Calculated properties

InAg<sub>5</sub> (space group R32, #155) by SevenNet-l3i5 (machine-learned potential) → arithmetic mean of the Voigt and Reuss shear moduli 13.24 GPa, VRH Young's modulus 37.71 GPa, single-crystal elastic constant C11 102.2 GPa, single-crystal elastic constant C12 76.10 GPa, single-crystal elastic constant C13 72.12 GPa, single-crystal elastic constant C33 101.2 GPa
CaZnGa3 (space group I4mm) by PET-MAD-S 1.6 (machine-learned potential) → arithmetic mean of the Voigt and Reuss shear moduli 34.98 GPa, VRH Young's modulus 87.34 GPa, single-crystal elastic constant C11 100.8 GPa, single-crystal elastic constant C12 27.95 GPa, single-crystal elastic constant C13 37.42 GPa, single-crystal elastic constant C33 116.9 GPa
AgCs<sub>2</sub>F<sub>5</sub> (space group P4/mmm, #123) by SevenNet-l3i5 (machine-learned potential) (remark: doubtful: it relaxed to a cell whose proportions differ from the given one's by over 8%) → arithmetic mean of the Voigt and Reuss shear moduli 6.16 GPa, VRH Young's modulus 16.23 GPa, single-crystal elastic constant C11 23.80 GPa, single-crystal elastic constant C12 4.11 GPa, single-crystal elastic constant C13 12.46 GPa, single-crystal elastic constant C33 36.22 GPa
Sn<sub>2</sub>SrCs<sub>2</sub>S<sub>4</sub> (space group C2/m, #12) by PET-OMat-S (machine-learned potential) → arithmetic mean of the Voigt and Reuss shear moduli 6.78 GPa, VRH Young's modulus 18.18 GPa, Voigt-Reuss-Hill Poisson ratio ν<sub>VRH</sub> 0.340, longitudinal sound velocity v<sub>l</sub> (polycrystalline) 2.661 km s⁻¹, transverse elastic wave velocity in the polycrystal 1.311 km s⁻¹, Debye temperature from elastic constants 135.8 K
Ir<sub>5</sub>TiSc<sub>4</sub> (space group P4/mmm, #123) by PET-OMAD-S (machine-learned potential) → arithmetic mean of the Voigt and Reuss shear moduli 63.43 GPa, VRH Young's modulus 169.5 GPa, single-crystal elastic constant C11 256.2 GPa, single-crystal elastic constant C12 108.4 GPa, single-crystal elastic constant C13 155.3 GPa, single-crystal elastic constant C33 199.9 GPa
Co<sub>4</sub>RuFeSc<sub>2</sub>C<sub>2</sub> (space group I4/mmm, #139) by MACE-MPA-0 (machine-learned potential) → arithmetic mean of the Voigt and Reuss shear moduli 82.22 GPa, VRH Young's modulus 212.5 GPa, frequency of the highest optical mode at Γ in the computed cell 527.6 cm-1, formation energy referenced to the P4/mmm phases of ScRuCo<sub>2</sub>C and ScFeCo<sub>2</sub>C -0.465 meV/atom, Voigt-Reuss-Hill Poisson ratio ν<sub>VRH</sub> 0.292, longitudinal sound velocity v<sub>l</sub> (polycrystalline) 6.174 km s⁻¹
BaInSnH (space group P3m1) by GGA-PBEsol → arithmetic mean of the Voigt and Reuss shear moduli 28.02 GPa, VRH Young's modulus 67.40 GPa, single-crystal elastic constant C11 99.09 GPa, single-crystal elastic constant C12 25.97 GPa
Sr<sub>2</sub>Cs<sub>2</sub>STe<sub>2</sub> (space group C2/m, #12) by PET-MAD-S 1.6 (machine-learned potential) → arithmetic mean of the Voigt and Reuss shear moduli 7.05 GPa, VRH Young's modulus 18.31 GPa, Voigt-Reuss-Hill Poisson ratio ν<sub>VRH</sub> 0.300, longitudinal sound velocity v<sub>l</sub> (polycrystalline) 2.567 km s⁻¹, transverse elastic wave velocity in the polycrystal 1.373 km s⁻¹, Debye temperature from elastic constants 127.2 K
Al<sub>6</sub>P<sub>2</sub>As<sub>3</sub>Sb (space group Pmm2, #25) by PET-OMAD-S (machine-learned potential) → arithmetic mean of the Voigt and Reuss shear moduli 35.84 GPa, VRH Young's modulus 91.53 GPa, frequency of the highest optical mode at Γ in the computed cell 425.0 cm-1, Voigt-Reuss-Hill Poisson ratio ν<sub>VRH</sub> 0.277, Vickers hardness predicted by an empirical model 5.411 GPa, longitudinal sound velocity v<sub>l</sub> (polycrystalline) 5.809 km s⁻¹
FeZrH (space group Pmma, #51) by PET-OMat-S (machine-learned potential) → arithmetic mean of the Voigt and Reuss shear moduli 41.64 GPa, VRH Young's modulus 112.8 GPa, Voigt-Reuss-Hill Poisson ratio ν<sub>VRH</sub> 0.354, longitudinal sound velocity v<sub>l</sub> (polycrystalline) 5.093 km s⁻¹, transverse elastic wave velocity in the polycrystal 2.418 km s⁻¹, Debye temperature from elastic constants 358.7 K
ordered Al<sub>1.5</sub>Ga<sub>0.5</sub>Se<sub>3</sub> (space group Cm, #8) by PET-MAD-S 1.6 (machine-learned potential) → arithmetic mean of the Voigt and Reuss shear moduli 18.21 GPa, VRH Young's modulus 45.03 GPa, frequency of the highest optical mode at Γ in the computed cell 444.0 cm-1, formation energy referenced to the I41md phases of Ga<sub>2</sub>Se<sub>3</sub> and Al<sub>2</sub>Se<sub>3</sub> 0.585 meV/atom, Voigt-Reuss-Hill Poisson ratio ν<sub>VRH</sub> 0.237, longitudinal sound velocity v<sub>l</sub> (polycrystalline) 3.765 km s⁻¹
LaCa<sub>4</sub>Se<sub>5</sub> (space group I4/mmm, #139) by PET-OMat-S (machine-learned potential) → arithmetic mean of the Voigt and Reuss shear moduli 32.40 GPa, VRH Young's modulus 80.42 GPa, single-crystal elastic constant C11 93.75 GPa, single-crystal elastic constant C12 44.53 GPa, single-crystal elastic constant C13 19.24 GPa, single-crystal elastic constant C33 112.7 GPa
AgRuZrSc (space group P4mm, #99) by PET-OMat-S (machine-learned potential) → arithmetic mean of the Voigt and Reuss shear moduli 36.87 GPa, VRH Young's modulus 98.87 GPa, single-crystal elastic constant C11 180.8 GPa, single-crystal elastic constant C12 62.25 GPa, single-crystal elastic constant C13 88.46 GPa, single-crystal elastic constant C33 110.2 GPa
Ag<sub>4</sub>Pt<sub>7</sub> (space group C2/m, #12) by PET-OMAD-S (machine-learned potential) → arithmetic mean of the Voigt and Reuss shear moduli 58.71 GPa, VRH Young's modulus 160.0 GPa, Voigt-Reuss-Hill Poisson ratio ν<sub>VRH</sub> 0.363, longitudinal sound velocity v<sub>l</sub> (polycrystalline) 3.942 km s⁻¹, transverse elastic wave velocity in the polycrystal 1.830 km s⁻¹, Debye temperature from elastic constants 246.2 K
NiFe<sub>2</sub>Mn (space group P3m1, #156) by MEAM (force field) → arithmetic mean of the Voigt and Reuss shear moduli 53.48 GPa, VRH Young's modulus 145.0 GPa, single-crystal elastic constant C11 249.0 GPa, single-crystal elastic constant C12 140.1 GPa, single-crystal elastic constant C13 114.2 GPa, single-crystal elastic constant C33 267.6 GPa
Zn<sub>5</sub>ScMg<sub>4</sub> (space group P4/mmm, #123) by MACE-MPA-0 (machine-learned potential) → arithmetic mean of the Voigt and Reuss shear moduli 21.26 GPa, VRH Young's modulus 55.33 GPa, single-crystal elastic constant C11 61.71 GPa, single-crystal elastic constant C12 38.76 GPa, single-crystal elastic constant C13 41.90 GPa, single-crystal elastic constant C33 50.72 GPa